Calculated properties

tetragonal V₅SiB₂ (102) (space group I4/mcm) by r²SCAN => work function 4.26 eV
CuHg2AlTe4 (space group Pmn21) by Meep, on r2SCAN+rVV10 with the gap of HSE06 => wire-grid extinction ratio at 365 nm 23.4 dB, wire-grid transmittance at 365 nm 68 %
ErCu4Ge2 (space group P42/mnm) by r²SCAN => width of the hyperbolic range of photon energy 0.00 eV, chroma C* 4, lightness L* 77, redness a* 0.00, yellowness b* 4, least plasma energy over polarisations 3.34 eV
cubic HgRb₂AsBr₆ (space group Fm-3m) by r2SCAN+rVV10 => shear modulus 9 GPa, Young's modulus 23 GPa
Y2PbTe (space group R-3m) by r2SCAN+rVV10 => shear modulus 34 GPa, Young's modulus 86 GPa
orthorhombic ordered Mg₀.₅Zn₀.₅S (space group Pna2₁) by r²SCAN => volume 21.1 Å³ per atom
Ca2SiSe4 (space group Pnma) by G0W0 with spin-orbit coupling => computed band gap 4.38 eV
BaSbTe3 (space group P212121) by r²SCAN => computed band gap 0.67 eV
hexagonal Co₄FePr (space group P-6m2) by r²SCAN => bulk modulus 135 GPa
Nb by r²SCAN => formation energy 0.00 eV per atom
xenotime YPO4 (space group I41/amd) by r2SCAN0 => static dielectric constant 8.0; vs experiment: static permittivity = 8.1 (xenotime, natural mineral)
rhombohedral ordered PbHf₀.₅Zr₀.₅O₃ (01-15) (space group R3) by r²SCAN => surface energy 1.12 J/m²
orthorhombic SmAsTe (102) (space group Pnma) by r2SCAN+rVV10 => surface energy 0.92 J/m²
monoclinic MgCa₂Cl₆ (space group C2/m), temperature: 300, mass of: Cl, mass: 79.9 by Boltzmann equation in r2SCAN+U+rVV10, with Cl's mass set to 79.9 => share of the lattice thermal conductivity that is tunnelling between modes at 300 K by the Boltzmann equation in r2SCAN+U, with one element's mass changed 10.00 %, share of the heat-carrying phonons' scattering that is by four-phonon collisions at 300 K by the Boltzmann equation in r2SCAN+U, with one element's mass changed 18.0 %, free path beyond which half of the heat is carried at 300 K by the Boltzmann equation in r2SCAN+U, with one element's mass changed 14.0 nm, lattice thermal conductivity along a at 300 K by the Boltzmann equation in r2SCAN+U, with one element's mass changed 1.31 W/(m K), lattice thermal conductivity along b at 300 K by the Boltzmann equation in r2SCAN+U, with one element's mass changed 2.18 W/(m K), lattice thermal conductivity along c at 300 K by the Boltzmann equation in r2SCAN+U, with one element's mass changed 1.25 W/(m K)
rhombohedral Mo₃S₄ (10-11) (space group R-3) by r²SCAN => surface energy 0.44 J/m²
monoclinic CoY₄Ge₈ (space group Cm) by r²SCAN => bulk modulus 83 GPa